Calculated properties

A surface Ir atom (bonded to 9 Ir, and to Si of the adsorbate; 1.2 Å below the adsorbate-free surface's top heavy atom) beside reacted SiH2Cl2 (split into ClHSi (on Ir and O), OH (with O from the slab, with no bond to the surface) and Cl (on Ir)) on Ir(111), with a quarter layer of O in fcc hollows (2×2) (coverage 0.98 per nm²) was studied in RPBE ΔSCF on r²SCAN+rVV10 geometries (remark: its lab check passed, but had no case like this; other products may be lower), where its binding energy Eb of the iridium 4f7/2 level with respect to the Fermi energy after calibration to one experimental line equals 60.56 eV and its Ir 4f7/2 binding energy shift relative to the substrate peak equals -0.25 eV.